| crystal | system | method | remark | log10 of the ratio of the uptake rate on Mo(110) to that on SiOCH at 250 °C | log10 of the ratio of the uptake rate on Mo(110) to that on SiOCH at 350 °C |
|---|---|---|---|---|---|
| clean Mo(110) vs. methylated amorphous SiO$_2$ as a proxy for SiOCH, with Si-CH$_3$ and OH densities of 2.8 and 1.4 nm⁻² | initial uptake of bis(ethylcyclopentadienyl)ruthenium with no inhibitor, precursor partial pressure 10 Pa | transition-state theory on r²SCAN+rVV10 (no better than guessing on published processes) | this method missed its lab check on sticking probabilities; first steps on ideal surfaces, not a film's selectivity; one patch of a glass that a learned potential made; the slab may have a lower form; this approach missed its lab check on selectivity; uptake on Mo(110) may be too high; uptake on SiOCH may be too high | 18.6 | 15.6 |